Simulation summary

Within PET-OMat-S (machine-learned potential), indium-site mercury ($\mathrm{Hg_{In}}$) in Sc$_4$InAlN$_6$ (space group P3m1, trigonal) (1 in 4) is found to have a substitution energy E$_{sub}$ of 3.02 eV.
Within PBEsol, gallium-site tin ($\mathrm{Sn_{Ga}}$) in MAX-phase Ti$_2$GaC (1 in 8) is found to have a substitution energy E$_{sub}$ of -0.29 eV.
Chromium-site copper ($\mathrm{Cu_{Cr}}$) in CrSnO$_2$ (space group P6$_3$/mmc, hexagonal) (1 in 8) was studied in vdW-DF2 (remark: doubtful: it includes the strain energy of another functional's geometry), where its substitution energy E$_{sub}$ equals 3.62 eV.
Antimony-site tin ($\mathrm{Sn_{Sb}}$) (site 4 of 6) in In$_5$Al$_3$Sb$_8$ (space group Amm2, orthorhombic) (1 in 16) was studied in PBEsol, where its substitution energy E$_{sub}$ equals 0.75 eV.
Within r²SCAN, silver-site mercury ($\mathrm{Hg_{Ag}}$) (site 1 of 2) in BaAg$_2$SnSe$_3$Te (space group P1, triclinic) (1 in 8) is found to have a substitution energy E$_{sub}$ of 0.67 eV.
Cr substituting for Si in TaSi2 (space group P3212) (1 in 18) was studied in r²SCAN, where its substitution energy E$_{sub}$ equals 1.66 eV.
Within PET-OMat-S (machine-learned potential), scandium-site calcium ($\mathrm{Ca_{Sc}}$) in wolframite-type scandium niobate (1 in 4) is found to have a substitution energy E$_{sub}$ of 3.38 eV.
Within MS1, aluminum-site palladium ($\mathrm{Pd_{Al}}$) in Al$_6$Ge$_5$ (space group R-3c, rhombohedral) (1 in 24) (remark: doubtful: it includes the strain energy of another functional's geometry) is found to have a substitution energy E$_{sub}$ of 0.26 eV.
Within r²SCAN, niobium-site silver ($\mathrm{Ag_{Nb}}$) in NbO (niobium monoxide) (space group Pm-3m, cubic) (1 in 12) is found to have a substitution energy E$_{sub}$ of 3.50 eV.
Zirconium-site niobium ($\mathrm{Nb_{Zr}}$) in L12 zirconium trialuminide (space group Pm-3m, cubic) (1 in 8) was studied in SevenNet-0 (machine-learned potential), where its substitution energy E$_{sub}$ equals 0.35 eV.
Within PBEsol, Ta substituting for Sc in BaSc2S3 (space group P-3m1) (1 in 8) is found to have a substitution energy E$_{sub}$ of 3.13 eV.
Within r²SCAN+SOC, platinum-site silver ($\mathrm{Ag_{Pt}}$) in L12 Pt$_3$In (1 in 24) (remark: doubtful: it includes the strain energy of another functional's geometry) is found to have a substitution energy E$_{sub}$ of 0.38 eV.